NbVCo in Imma, no. 74 was studied in r2SCAN, where its spin polarisation of a current along its best direction equals 7 %, its largest altermagnetic splitting equals 0.45 eV, its mean altermagnetic splitting equals 0.062 eV and its lead of the best altermagnetic order over the best other equals 2.8 meV per magnetic atom. Within r2SCAN+U, MnO in Pbca, no. 61 is found to have a spin polarisation of a current along its best direction of 0.00 %, a largest altermagnetic splitting of 0.00 eV, a mean altermagnetic splitting of 0.000 eV and a lead of the best altermagnetic order over the best other of -3.4 meV per magnetic atom. Within r2SCAN, Ba2Mn2OSe2F2 in I4/mmm is found to have a spin polarisation of a current along its best direction of 0.00 %, a largest altermagnetic splitting of 0.00 eV, a mean altermagnetic splitting of 0.000 eV and a lead of the best altermagnetic order over the best other of -0.3 meV per magnetic atom. Within r2SCAN+U, LiNiO2 in P2_1/c, no. 14 (remark: not an altermagnet) is found to have a spin polarisation of a current along its best direction of 0.00 %, a largest altermagnetic splitting of 0.00 eV and a mean altermagnetic splitting of 0.000 eV. Within r2SCAN+U, V3As2O9 in P4bm is found to have a spin polarisation of a current along its best direction of 0.00 %, a largest altermagnetic splitting of 0.00 eV, a mean altermagnetic splitting of 0.000 eV and a lead of the best altermagnetic order over the best other of -0.7 meV per magnetic atom. Within r2SCAN+U, Cr4Ti5Si3O20 in P1, no. 1 (remark: not an altermagnet) is found to have a spin polarisation of a current along its best direction of 0.00 %, a largest altermagnetic splitting of 0.00 eV and a mean altermagnetic splitting of 0.000 eV. Within r2SCAN, SrMn2GaAsO3 in I4mm (remark: not an altermagnet) is found to have a spin polarisation of a current along its best direction of 0.00 %, a largest altermagnetic splitting of 0.00 eV and a mean altermagnetic splitting of 0.000 eV. Within r2SCAN, CsMn2TeF3 in I-4m2, no. 119 (remark: not an altermagnet) is found to have a spin polarisation of a current along its best direction of 0.00 %, a largest altermagnetic splitting of 0.00 eV and a mean altermagnetic splitting of 0.000 eV. Within r2SCAN, ScIrO4 in P2_1/c, no. 14 (remark: not an altermagnet) is found to have a spin polarisation of a current along its best direction of 0.00 %, a largest altermagnetic splitting of 0.00 eV and a mean altermagnetic splitting of 0.000 eV. Within r2SCAN, CeAgSe2 in I41md (remark: not an altermagnet, but too close in energy to one to be ranked) is found to have a spin polarisation of a current along its best direction of 0.00 %, a largest altermagnetic splitting of 0.00 eV and a mean altermagnetic splitting of 0.000 eV. Within r2SCAN+U, LaMo2O6 in P21 (remark: not an altermagnet) is found to have a spin polarisation of a current along its best direction of 0.00 %, a largest altermagnetic splitting of 0.00 eV and a mean altermagnetic splitting of 0.000 eV. Er2Y2Fe2NiCuC4 in P-4m2, no. 115 was studied in r2SCAN, where its spin polarisation of a current along its best direction equals 76 %, its largest altermagnetic splitting equals 0.79 eV, its mean altermagnetic splitting equals 0.162 eV and its lead of the best altermagnetic order over the best other equals -85.1 meV per magnetic atom. Cu2SiO4 in P4_2/nnm, no. 134 was studied in r2SCAN+U+rVV10 (remark: not an altermagnet), where its spin polarisation of a current along its best direction equals 0.00 %, its largest altermagnetic splitting equals 0.00 eV and its mean altermagnetic splitting equals 0.000 eV. Within r2SCAN+U, AlV2O4 in C2/m (remark: not an altermagnet) is found to have a spin polarisation of a current along its best direction of 0.00 %, a largest altermagnetic splitting of 0.00 eV and a mean altermagnetic splitting of 0.000 eV. Within r2SCAN+U, FeVO4 in Cmcm, no. 63 is found to have a spin polarisation of a current along its best direction of 0.00 %, a largest altermagnetic splitting of 0.00 eV, a mean altermagnetic splitting of 0.000 eV and a lead of the best altermagnetic order over the best other of -2.8 meV per magnetic atom. ScOsO4 in P2_1/c, no. 14 was studied in r2SCAN (remark: not an altermagnet), where its spin polarisation of a current along its best direction equals 0.00 %, its largest altermagnetic splitting equals 0.00 eV and its mean altermagnetic splitting equals 0.000 eV. Within r2SCAN, Mn2NiCu5 in P4/mmm, no. 123 (remark: not an altermagnet) is found to have a spin polarisation of a current along its best direction of 0.00 %, a largest altermagnetic splitting of 0.00 eV and a mean altermagnetic splitting of 0.000 eV. Within r2SCAN+U, Ba8V7O22 in C2/m, no. 12 (remark: not an altermagnet) is found to have a spin polarisation of a current along its best direction of 0.00 %, a largest altermagnetic splitting of 0.00 eV and a mean altermagnetic splitting of 0.000 eV. Within r2SCAN, HoFeC in P4_2/mmc, no. 131 is found to have a spin polarisation of a current along its best direction of 0.00 %, a largest altermagnetic splitting of 0.00 eV, a mean altermagnetic splitting of 0.000 eV and a lead of the best altermagnetic order over the best other of -157.0 meV per magnetic atom. Cr2Ge3O9 in C2/c, no. 15 was studied in r2SCAN (remark: not an altermagnet), where its spin polarisation of a current along its best direction equals 0.00 %, its largest altermagnetic splitting equals 0.00 eV and its mean altermagnetic splitting equals 0.000 eV. Within r2SCAN, Fe2AlB2 in I41/amd (remark: not an altermagnet) is found to have a spin polarisation of a current along its best direction of 0.00 %, a largest altermagnetic splitting of 0.00 eV and a mean altermagnetic splitting of 0.000 eV. Within r2SCAN, MnFe2IrB2 in I4_1md, no. 109 is found to have a spin polarisation of a current along its best direction of 40 %, a largest altermagnetic splitting of 0.67 eV, a mean altermagnetic splitting of 0.127 eV and a lead of the best altermagnetic order over the best other of 9.6 meV per magnetic atom. LiVF3 in R3c, no. 161 was studied in r2SCAN+U (remark: not an altermagnet), where its spin polarisation of a current along its best direction equals 0.00 %, its largest altermagnetic splitting equals 0.00 eV and its mean altermagnetic splitting equals 0.000 eV. YCrSbO6 in Cc, no. 9 was studied in r2SCAN+U (remark: not an altermagnet), where its spin polarisation of a current along its best direction equals 0.00 %, its largest altermagnetic splitting equals 0.00 eV and its mean altermagnetic splitting equals 0.000 eV.